{"compound": "Al5Mo", "space_group": "P6322", "method": "DFT (r2SCAN)", "D(E) averaged from about 0.4 eV below to about 0.4 eV above E_F [states/eV per atom]": 0.183}
{"compound": "TaNbFe2Ni4", "space_group": "Pmma", "system": "2 + 2 superlattice", "method": "DFT (PBEsol)", "D(E) averaged from about 0.4 eV below to about 0.4 eV above E_F [states/eV per atom]": 0.785, "near-E_F spin polarization [%]": -48.80, "largest on-site spin moment [μB]": 0.899, "spin-orbit-induced magnetic anisotropy energy (positive for an easy axis) [meV/atom]": 0.005, "MAE per unit volume (positive for easy-axis anisotropy) [MJ/m³]": 0.066, "m_L (most magnetic element) [μB]": 0.037}
{"compound": "NpAlGa", "space_group": "P6/mmm", "system": "1 + 1 superlattice", "method": "HSE12s", "D(E) averaged from about 0.4 eV below to about 0.4 eV above E_F [states/eV per atom]": 0.453, "near-E_F spin polarization [%]": 10.32, "largest on-site spin moment [μB]": 3.812}
{"compound": "cubic perovskite NbBaO3", "space_group": "Pm-3m", "method": "hybrid DFT (HSE06)", "D(E) averaged from about 0.4 eV below to about 0.4 eV above E_F [states/eV per atom]": 0.186}